Formula, Symmetry, Case, Functional, Remark, Result
reaction Ti(N(CH3)2)2(NH3)(Cp)* → Ti(N(CH3)2)2(Cp)* + NH3* on N/Ti-terminated TiN(100), -, -, harmonic transition-state theory on rev-vdW-DF2, this method missed its lab check on barriers, "log10 of the forward rate constant in s⁻¹ (200 °C) 10.2; log10 of the forward rate constant in s⁻¹ (300 °C) 10.4; log10 of the forward rate constant in s⁻¹ (400 °C) 10.5; log10 of the backward rate constant in s⁻¹ (300 °C, per site at unit coverages) 0.7"
the gas-phase dissociative electron attachment e⁻ + Zr(MeCp)(OMe) → Zr(MeCp) + OCH3⁻, -, -, r2SCAN-D4//ωB97X-D3(BJ), not checked against measurements; a ground state's spin is unsure, thermochemical threshold energy at 0 K 3.59 eV
InPt₂Sc, "Fm3̄m, no. 225", r2SCAN-relaxed structure, r2SCAN + Boltzmann transport with a constant mean free path, not checked against measurements; the lattice has imaginary phonons at 295 K in one or more functionals, "transverse orbital magnetoresistance Δρ/ρ (averaged over three axes, with field times mean free path at 100 T nm) 1.2 %; transverse orbital magnetoresistance Δρ/ρ (averaged over three axes, with field times mean free path at 1000 T nm) 32 %; longitudinal orbital magnetoresistance Δρ/ρ (averaged over three axes, with field times mean free path at 100 T nm) 0.38 %; longitudinal orbital magnetoresistance Δρ/ρ (averaged over three axes, with field times mean free path at 1000 T nm) 8.9 %"
gaseous GeF3I, -, name: trifluoroiodogermane, ωB97M-V//ωB97X-D3(BJ), -, change in the cation's energy on relaxing from the neutral's geometry -0.41 eV; change in the anion's energy on relaxing from the neutral's geometry -1.41 eV
the gas-phase reaction HN(CH3)2 + Si(OCH3)(OSiH3)3 → Si(OH)(OSiH3)3 + N(CH3)3, -, second reactant: a molecular model of a methoxy group; surface modeled: silica, PBE0-D3(BJ)//ωB97X-D3(BJ), not checked against measurements, reaction enthalpy at 298 K -38.9 kJ/mol
"dissociative electron ionisation of an isolated Ta(NH₂)₅ molecule into Ta(NH₂)₄⁺, neutral NH₂ and 2 outgoing electrons", -, -, B2GP-PLYP-D3(BJ)//ωB97X-D3(BJ), not checked against measurements, thermochemical threshold energy at 0 K 8.56 eV
D022 NbPd3, I4/mmm, r2SCAN structure, r2SCAN + SOC, -, ballistic conductance per area (across the (001) plane) 0.451 ×10¹⁵ S/m²; ballistic conductance per area (across the (100) plane) 0.587 ×10¹⁵ S/m²; ballistic conductance per area (across the (110) plane) 0.629 ×10¹⁵ S/m²; ballistic conductance per area (across the (101) plane) 0.560 ×10¹⁵ S/m²; ballistic conductance per area (across the (111) plane) 0.610 ×10¹⁵ S/m²
gaseous cyclo[C(CHCH3)CHCHCHCH], -, -, PBE0-D3(BJ), -, dipole moment 1.51 D; HOMO energy -6.20 eV; computed HOMO-LUMO gap 4.50 eV; zero-point energy 332.2 kJ/mol; standard entropy at 298 K 331 J/(mol K)